First-principles data

r2SCAN predicts that La2YbO4 (No. 227) has a volumetric mass density of 6.65 g/cm3 and an energy of cohesion of 6.42 eV/atom.

r2SCAN gives PrCuBi2 (No. 129) a volumetric mass density of 9.84 g/cm3, a signed distance to the hull of all other phases (positive above) of 40 meV/atom and a N(EF) of 0.34 per eV per atom.

PBE predicts that TbCoBeSi (No. 63) has a volumetric mass density of 6.85 g/cm3, a signed distance to the hull of all other phases (positive above) of 77 meV/atom and a N(EF) of 0.62 per eV per atom.

r2SCAN+rVV10 predicts that Zr2RuI2 (No. 166) has a volumetric mass density of 6.59 g/cm3, an energy of cohesion of 5.01 eV/atom and a N(EF) of 0.27 per eV per atom.